hydroxylated α-cristobalite SiO2(101) (4.9 single silanols/nm²) after adsorption of 3.7 HCl/nm², 1.63 nm² cell by r²SCAN+rVV10 (remark: from a provisional projection) => mean ICOHP per Cl-H bond, added Cl with 1 H neighbors -6.50 eV, ICOBI-derived mean bond order of Cl–H bonds formed by added Cl having 1 H in the first coordination shell 0.72